First-principles data

- ilmenite modification of LaYbO3, stress σ = 0: LDA (remark: not checked against measurements; the ilmenite-type cell's phonons weren't tested) energy relative to perovskite 375.2 meV per formula unit
- 4H-BiAlO3, stress σ = 0: r²SCAN+rVV10 (remark: not checked against measurements; the 4H hexagonal cell's phonons weren't tested) energy relative to perovskite 206.0 meV per formula unit
- ilmenite modification of PbZrO3, stress σ = 0: PBEsol (remark: not checked against measurements; the ilmenite-type cell's phonons weren't tested) energy relative to perovskite 227.5 meV per formula unit
- 4H-CdTiO3, stress σ = 0: PBEsol (remark: not checked against measurements; the 4H hexagonal cell's phonons weren't tested) energy relative to perovskite 221.5 meV per formula unit